First-principles data

Ti2MnCu2Cd2 (001) in #139, slab: large / r2SCAN meta-GGA / hydrogen adsorption energy calculated with the r²SCAN functional 0.28 eV
BaTi8NbGa26AlO5 (001) in #107 / r2SCAN meta-GGA / hydrogen adsorption energy calculated with the r²SCAN functional 0.02 eV / DFT-r2SCAN OH adsorption energy -0.49 eV / r2SCAN adsorption energy of H relative to that of OH 0.51 eV